According to DFT (PBEsol), TiNbP2 (space group P-3m1) has a ρ0λ within the basal plane of 12.64 10⁻¹⁶ Ω m², a ρλ product along [001] of 11.32 10⁻¹⁶ Ω m², a polycrystalline Poisson's ratio ν (Hill average) of 0.248, a longitudinal wave velocity of the polycrystalline aggregate of 7.426 km/s, a transverse wave speed cT in a polycrystalline solid of 4.300 km/s and a Debye temperature ΘD from the average sound velocity of 572.0 K.

According to r2SCAN+D3(BJ)-ATM, the niobium titanium carbide NbTiC₂ (space group P4/mmm, no. 123) (on the lattice of ZrTiC2) has a ρ0λ within the basal plane of 10.32 10⁻¹⁶ Ω m² and a ρλ product along [001] of 9.958 10⁻¹⁶ Ω m².

At the DFT (PBEsol) level, In₂AlNSb₂ (space group P3m1, no. 156) shows a ρ0λ within the basal plane of 44.41 10⁻¹⁶ Ω m², a ρλ product along [001] of 92.85 10⁻¹⁶ Ω m², a polycrystalline Poisson's ratio ν (Hill average) of 0.354, a longitudinal wave velocity of the polycrystalline aggregate of 3.754 km/s, a transverse wave speed cT in a polycrystalline solid of 1.786 km/s and a Debye temperature ΘD from the average sound velocity of 203.2 K.

According to DFT (PBEsol), NiCuZnAl (space group P4mm) (on the lattice of PdCuZnAl) has a ρ0λ within the basal plane of 8.069 10⁻¹⁶ Ω m² and a ρλ product along [001] of 8.545 10⁻¹⁶ Ω m².

According to DFT (PBEsol), the silver arsenide AgAs (space group P3̄m1, no. 164) has a ρ0λ within the basal plane of 12.86 10⁻¹⁶ Ω m² and a ρλ product along [001] of 12.69 10⁻¹⁶ Ω m².

At the r2SCAN meta-GGA level, the Hf-Li-Zn compound HfLiZn (space group P6̄m2, no. 187) (on the lattice of HfCuZn) shows a ρ0λ within the basal plane of 12.84 10⁻¹⁶ Ω m² and a ρλ product along [001] of 6.629 10⁻¹⁶ Ω m².

According to TPSS, face-centered cubic Pd (-1.5% biaxial strain in the (111) plane) has a ρ0λ within the basal plane of 3.885 10⁻¹⁶ Ω m², a ρλ product along [001] of 5.004 10⁻¹⁶ Ω m², an energy difference ΔE with respect to the unstrained lattice of 6.578 meV atom⁻¹ and a half-trace of the in-plane stress tensor (compression negative) of -5.046 GPa.

At the r2SCAN meta-GGA level, the niobium indium carbide Nb₂InC (space group R3̄m, no. 166) shows a ρ0λ within the basal plane of 13.84 10⁻¹⁶ Ω m² and a ρλ product along [001] of 13.20 10⁻¹⁶ Ω m².